| crystal | case | functional | remark | result |
|---|---|---|---|---|
| the gas-phase dissociation GeH(OMe)2 → GeH(OMe) + OCH3 | - | r2SCAN-D4//ωB97X-D3(BJ) | not checked against measurements | bond strength (BDE, 0 K) 2.16 eV |
| reaction Ir(C2H4)2(Cp)* → Ir(cyclo[CCHCHCHCH])(C2H4)2* + H* on Al/Ir-terminated IrAl(110) | - | RPBE//rev-vdW-DF2 | - | transition-state energy referenced to the vapor-phase reactant 0.71 eV |
| baddeleyite (zirconium(IV) oxide) | pair made of a H interstitial defect and C substituting for O (H_i–C_O), charge 0, spin 1/2, on the O site with 3 Zr at a mean 2.09 Å, about C1 symmetry, nucleus: O with 4 Zr at 2.16 to 2.27 Å, 2.88 Å from the atom with the most spin | r2SCAN on HSE06 geometries | this charge is never the stable one | ¹⁷O quadrupolar coupling constant C_Q -0.73 MHz; site spin magnetisation (Voronoi-cell integration) 0.031 electrons |
| gas-phase dissociative ionization e⁻ + SnHEt → SnH⁺ + C2H5 + 2 e⁻ | - | ωB97M-V//ωB97X-D3(BJ) | not checked against measurements | minimum energy thermochemically required for the reaction at 0 K 9.37 eV |